First-principles data

Al1 Co4 Ti3 (P4/mmm, tetragonal) by PBEsol+DMFT → largest long-lived d-shell local moment in the paramagnetic state 0.402 μ_B, maximum equal-time d-shell moment 1.609 μ_B
(100) Al1 Fe2 surface (I4/mmm, tetragonal), 5.7 Å slab by PBEsol+DMFT → largest long-lived d-shell local moment in the paramagnetic state 2.603 μ_B, maximum equal-time d-shell moment 2.767 μ_B
β-FeB$_4$O$_7$, Mn on the Fe site (Mn$_\text{Fe}$), substitution level 1/4 by PBEsol+DMFT → largest long-lived d-shell local moment in the paramagnetic state 4.858 μ_B, maximum equal-time d-shell moment 4.872 μ_B
Mn3Rh2Se8 (C2/m), Fe substituting for Mn (site 1 of 2), 1 in 6 by PBEsol+DMFT (remark: not the ground state) → largest long-lived d-shell local moment in the paramagnetic state 4.409 μ_B, maximum equal-time d-shell moment 4.463 μ_B
(10$\bar{1}$0) Ni5 Pd1 surface (P$\bar{6}$2m, hexagonal), 3.8 Å slab by PBEsol+DMFT → largest long-lived d-shell local moment in the paramagnetic state 0.801 μ_B, maximum equal-time d-shell moment 1.039 μ_B, effective mass enhancement 4.194
Ag2 Ba2 Ni1 O2 Se2 (I4/mmm, tetragonal), As on the Se site (As$_\text{Se}$), substitution level 1/8 by PBEsol+DMFT → largest long-lived d-shell local moment in the paramagnetic state 1.629 μ_B, maximum equal-time d-shell moment 1.719 μ_B
(110) MnCu$_2$Al Heusler alloy surface, 4.1 Å slab by PBEsol+DMFT → largest long-lived d-shell local moment in the paramagnetic state 3.736 μ_B, maximum equal-time d-shell moment 3.829 μ_B
B2 Cr1 W1 (I4$_1$md, tetragonal) by PBEsol+DMFT → largest long-lived d-shell local moment in the paramagnetic state 0.238 μ_B, maximum equal-time d-shell moment 1.885 μ_B, effective mass enhancement 1.191
(10$\bar{1}$0) Co2 Cu1 Ni2 surface (P$\bar{3}$m1, trigonal), 4.3 Å slab by PBEsol+DMFT → largest long-lived d-shell local moment in the paramagnetic state 1.621 μ_B, maximum equal-time d-shell moment 1.869 μ_B, effective mass enhancement 4.128
(100) Ca1 Mn1 Ni1 P2 surface (I$\bar{4}$m2, tetragonal), 5.7 Å slab by PBEsol+DMFT → largest long-lived d-shell local moment in the paramagnetic state 2.616 μ_B, maximum equal-time d-shell moment 2.966 μ_B
Pd4Ni5 (I4/mmm) by PBEsol+DMFT → largest long-lived d-shell local moment in the paramagnetic state 0.556 μ_B, maximum equal-time d-shell moment 1.056 μ_B
Al15 As1 Mn16 (Fm$\bar{3}$m, cubic) by PBEsol+DMFT → largest long-lived d-shell local moment in the paramagnetic state 2.483 μ_B, maximum equal-time d-shell moment 2.921 μ_B
Ba1 Nb1 O6 Sr1 Ta1 (F$\bar{4}$3m, cubic) by PBEsol+DMFT → largest long-lived d-shell local moment in the paramagnetic state 0.358 μ_B, maximum equal-time d-shell moment 1.575 μ_B, effective mass enhancement 1.265
(100) Ge1 O4 Ti1 surface (I$\bar{4}$m2, tetragonal), 3.7 Å slab by PBEsol+DMFT → largest long-lived d-shell local moment in the paramagnetic state 0.000 μ_B, maximum equal-time d-shell moment 1.191 μ_B
nickel(II) metavanadate (Amm2, orthorhombic) by PBEsol+DMFT → largest long-lived d-shell local moment in the paramagnetic state 1.832 μ_B, maximum equal-time d-shell moment 1.887 μ_B
C2 N3 V1 Zr4 (Imm2, orthorhombic) by PBEsol+DMFT → largest long-lived d-shell local moment in the paramagnetic state 0.439 μ_B, maximum equal-time d-shell moment 1.848 μ_B